First-principles data

MoTiMn₂O₇ [Cm] by PBEsol -> mh* (harmonic average over directions) 1.116 mₑ, maximum atom-resolved spin moment 3.818 μ_B
Ni₄Ge₃As₉ [Cm] by PBE -> a 11.78 Å, length of lattice vector b 8.430 Å, c lattice constant 8.309 Å, conventional unit cell angle β 134.9 deg
NiAl2 [P-3m1], -1.6% uniaxial strain along [0001] by PBEsol -> DOS near EF (about ±0.2 eV) 0.409 states/eV per atom, elastic strain energy 3.133 meV/atom, uniaxial stress (tension positive) -4.519 GPa
Ru3Rh [P-6m2], on the lattice of Ru3Co by PBEsol -> orientationally averaged ρλ figure of merit 5.027 10⁻¹⁶ Ω m²
Al₃Ta₃C₅ [P6₃/mmc], at the lattice parameters of Zr₃Al₃C₅ by PBE -> DOS near EF (about ±0.4 eV) 0.299 states/eV per atom
TaTiSi₄ [Amm2], +1.5% isotropic strain within the (001) plane by r2SCAN -> DOS near EF (about ±0.2 eV) 0.393 states/eV per atom
WGe₂SiO₈ [Immm] by PBE -> formation enthalpy -1.79 eV atom⁻¹
Cs4SnS4 [P-43m] by PBE -> formation enthalpy -0.99 eV atom⁻¹